Simulation summary

optB88-vdW//rev-vdW-DF2 gives the reaction B2* → 2 B* on Ru(10-15) (remark: not checked against measurements) a reaction energy (each species adsorbed separately) of -0.78 eV.
r²SCAN+rVV10//rev-vdW-DF2 predicts that the surface reaction CH2C(O)O_ads → CH2_ads + CO2_ads over Mo(111) (remark: not checked against measurements) has a reaction energy (each species adsorbed separately) of 0.33 eV.
HSE06-D3(BJ)//r²SCAN+rVV10 gives the reaction O-[C4H12NSi]* + MoCp2H2 → O-MoH(C5H5)2* + [C4H12NSi]H (MoCp2H2 = bis(cyclopentadienyl)dihydridomolybdenum) at a full inhibitor layer of bis(dimethylamino)dimethylsilane (bound by SiMe2(NMe2)2 + H* → SiC4H12N* + C2H7N; 2.1 per nm²), less one molecule per cell, on amorphous SiO2 with 4.1 OH per nm² (1.45 nm² cell) (remark: not checked against measurements; one patch of a glass that a learned potential made; the reference layer relaxed to a lower form; the slab has a lower form) a reaction energy (from the separated reactants to the adsorbed products) of 0.75 eV and a reaction energy (from the separated reactants to the separated products) of 1.44 eV.